Computed values

With DD-PBE0 on HSE06 geometries, we obtain for Cr on Mg's site in MgO in Fm-3m (charge +1, spin 3/2, about Oh symmetry) a spin population summed over all Cr atoms of 2.86 electrons, a spin population summed over all Mg atoms of 0.01 electrons and a spin population summed over all O atoms of 0.14 electrons.

Calculations on a Cr_{i} center in diamond-cubic germanium in Fd-3m (charge +1, S = 5/2, approximate Td point symmetry, measured lattice parameters) with PBEsol on HSE06 geometries yield a spin population summed over all Cr atoms of 3.82 electrons and a spin population summed over all Ge atoms of 1.18 electrons.